Zr2Ti2PdAu [I-4m2] was studied in r²SCAN+SOC, where its theoretical band gap equals 0.00 eV.

Within r2SCAN, Ti2As [Pnma] is found to have a volume of 15.9 A^3/atom.

Substitutional manganese on the nickel site in Ni2Zr2Ge3 [P21/m] (substitution level 1/8) was studied in r2SCAN, where its length of lattice vector a equals 3.928 Å, its b-axis lattice constant equals 6.592 Å, its length of lattice vector c equals 8.745 Å, its avg. dopant–NN distance (10 neighbors) equals 2.602 Å and its relative change in volume per atom equals 0.176 %.

Within PBEsol, substitutional yttrium on the magnesium site in antifluorite Mg2C (substitution level 1/32) (remark: doubtful: the moment doesn't fit the electron count, so bands are partly filled on this k-mesh) is found to have a total magnetization of the cell of 0.763 Bohr magnetons and a maximum site-projected spin moment of 0.020 Bohr magnetons.

Substitutional silicon on the aluminum site (11-fold site) in CrPt2Al4 [C2/m] (substitution level 1/24) was studied in HSE12 (remark: doubtful), where its total magnetization of the cell equals 0.084 Bohr magnetons.

Within rVV10, substitutional bismuth on the molybdenum site in MoO3-II (Bi doping level: 25%) is found to have a total magnetization of the cell of 1 Bohr magnetons.

Substitutional carbon on the oxygen site in La9Al3O2 [P-3m1] (substitution level 1/4) was studied in r²SCAN+D3(BJ)-ATM, where its mean density of states in a window of roughly ±0.4 eV centred on EF equals 0.810 states/eV per atom.

Cd2HgSeTe2 [Cm] was studied in LDA (remark: doubtful: it includes the strain energy of another functional's geometry), where its ΔHf equals -0.31 eV atom⁻¹.